First-principles data

Zn in the symmetric tilt Σ3(112)/[1-10] GB of fcc Cu (one Cu atom replaced by solute per 0.63 nm² of GB, 1.1 Å from the boundary plane) was studied in r2SCAN (remark: this method missed its lab check), where its impurity segregation energy with respect to the substitutional position in bulk Cu (negative = attractive) equals -0.01 eV.